Mo (110) coating on α-silicon nitride-structured Si3N4 (10−10); r2SCAN+rVV10; interfacial separation 1.82 Å
6H-SiC (000-1) covered by ScCu2Ga; DFT (r2SCAN); interface energy E_int 0.93 J m⁻²
WSi2N4/antimonene van der Waals heterostructure; HSE06 with r2SCAN's spin-orbit shift; computed energy gap of antimonene 1.466 eV; computed energy gap of WSi2N4 2.730 eV
TaSi2 on AlSb(001); r2SCAN with HSE06 band edges (remark: this method failed a lab check: a barrier's change between two contacts on one III–V crystal; this method failed a lab check: a barrier's change between two nitrides or other such compounds on Si or Ge); electron Schottky barrier 0.98 eV; hole Schottky barrier 0.59 eV
cubic Nb3Ge (110) deposited on cubic InAs (110); r2SCAN+rVV10; closest atomic contact across the interface 2.58 Å; interface dipole potential step ΔV -1.10 eV
I4/mmm In(101) on P3221 CaIr2P2(0001); r2SCAN+rVV10 with HSE06 band edges (remark: this method failed a lab check: a barrier's change between two metals on one substrate); electron Schottky barrier 0.40 eV; hole Schottky barrier 0.28 eV
Pm-3m Ca3BiN(110) on R3m GeTe(11-20); r2SCAN+rVV10; work of separation (WoS) 0.67 J m⁻²; closest atomic contact across the interface 2.93 Å; interface dipole potential step ΔV -2.21 eV
P63/mmc BN(0001) on Pmc21 AlGaN2(010) [wurtzite (10-10)]; r2SCAN+rVV10; work of separation (WoS) 0.44 J m⁻²; closest atomic contact across the interface 1.69 Å; interface dipole potential step ΔV 0.04 eV
4H-SiC (000-1) covered by Ca2N; r2SCAN with HSE06 band edges (remark: this method failed its lab check); electron Schottky barrier 2.94 eV; hole Schottky barrier 0.20 eV
AlGaN2 (000-1) covered by LaRu2; r2SCAN with HSE06 band edges (remark: this method failed its lab check); electron Schottky barrier 3.00 eV; hole Schottky barrier 1.18 eV
largely disordered Hf3Ba on amorphous ZrO2; r2SCAN with HSE06 band edges (remark: a learned potential made the glass; doubtful); hole Schottky barrier 4.436 eV
ZrVSi on Cd2SeTe(001); DFT (r2SCAN); interface energy E_int -0.13 J m⁻²
Ta2O5/3C-SiC stack; dielectric-dependent PBE0 (remark: a learned potential made the glass; this method failed its lab check); computed forbidden gap width of the dielectric 5.679 eV
Pm-3m TiRe(110) on Cmcm Pd3S(001); r2SCAN+rVV10; work of separation (WoS) 4.15 J m⁻²; closest atomic contact across the interface 2.27 Å; Φ(TiRe) − Φ(Pd3S) -0.60 eV
P4/mmm BaNb4O6(001) on Fm-3m LiF(100); r2SCAN+rVV10 (remark: this method failed a lab check: work of separation); work of separation (WoS) 0.54 J m⁻²
KNbO3/SrZrxTi1−xO3 (x = 0.25) interface grown on KNbO3(001); a dielectric-dependent hybrid + spin-orbit coupling (remark: this method failed a lab check: barrier for electrons); conduction band offset ΔEc (positive if lower in KNbO3) 0.707 eV
Ru (0001) coating on polar orthorhombic hafnia-structured HfO2 (100); r2SCAN+rVV10 with HSE06 band edges; electron Schottky barrier 2.22 eV
β-Al1.5In0.25Ga0.25O3/β-(AlxGa1−x)2O3 (x = 0.625) interface grown on β-Al1.5In0.25Ga0.25O3(001); a dielectric-dependent hybrid + spin-orbit coupling (remark: this method failed a lab check: barrier for holes); valence band offset ΔEv (positive if lower in β-Al1.25Ga0.75O3) -0.051 eV
rutile IrO2 (100) deposited on C-type Gd2O3 (110); r2SCAN+rVV10; closest atomic contact across the interface 1.98 Å; interface dipole potential step ΔV 2.56 eV
rhombohedral Y2C (0001) deposited on cubic CdTe (110); r2SCAN+rVV10; closest atomic contact across the interface 3.06 Å; interface dipole potential step ΔV -0.25 eV
tetragonal Pt3Ge (101) contact on rhombohedral AlF3 (0001); r2SCAN+rVV10 with HSE06 band edges (remark: this method failed a lab check: a barrier's change between two metals on one substrate); electron Schottky barrier 5.31 eV; hole Schottky barrier 5.44 eV
rhombohedral As (0001) deposited on corundum-type Mg4Nb2O9 (0001); r2SCAN+rVV10; closest atomic contact across the interface 2.82 Å; interface dipole potential step ΔV 0.49 eV
CoTc on amorphous ZrO2; DFT (r2SCAN) (remark: a learned potential made the glass); electrode work function (WF) after interface cleavage 4.378 eV; work of separation with slabs frozen at the interface geometry 2.668 J m⁻²
BAs (001) covered by Cr3Ga; r2SCAN with HSE06 band edges (remark: this method failed its lab check); electron Schottky barrier 0.96 eV; hole Schottky barrier 0.80 eV
orthorhombic PtSi (101) deposited on hexagonal CaAgP (10-10); r2SCAN+rVV10; closest atomic contact across the interface 2.27 Å; interface dipole potential step ΔV 1.42 eV
AlGaN2 (000-1) covered by ScNi2Ga; r2SCAN with HSE06 band edges (remark: this method failed its lab check); electron Schottky barrier 0.80 eV; hole Schottky barrier 3.39 eV
SnS/MoSeS van der Waals heterostructure; r2SCAN+rVV10; interlayer binding energy 19.79 meV Å⁻²; interlayer spacing 3.276 Å; potential step due to the interface dipole -0.215 eV
Si(111)/CoSi2(111) heterointerface of type B with C atoms occupying Si sites, 1.95×10¹⁴ per cm²; DFT (r2SCAN) (remark: another sort of site lies lower; a nearly equal site gives another shift; the contact is strongly strained; a lone dopant may differ; an idealized interface; this method failed its lab check); dopant energy on the Si sublattice deep inside CoSi2, relative to the primary interface site 1.60 eV
C2/c Nb2O5(100) on P63/mmc Ru(0001); r2SCAN+rVV10 (remark: this method missed its lab check); out-of-plane static dielectric constant of the film material (bulk value) 39.3; bulk high-frequency dielectric constant of the film material along the film normal 5.78
amorphous SiO2/largely crystalline HfO2 with an oxide layer of 50% Dy and 50% P; r2SCAN with HSE06's opening (remark: a learned potential made the glass; 4f levels left out); computed band gap of the slab 4.919 eV
ZnO/Mg0.125Cd0.0625Zn0.8125O interface grown on ZnO(10−10); HSE06 + spin-orbit coupling (remark: this method failed a lab check: barrier for holes); valence band offset ΔEv (positive if lower in Mg0.125Cd0.0625Zn0.8125O) 0.067 eV
hexagonal Sr (0001) deposited on rhombohedral Bi2Te3 (0001); r2SCAN+rVV10 (remark: this method failed a lab check: work of separation); work of separation (WoS) 1.26 J m⁻²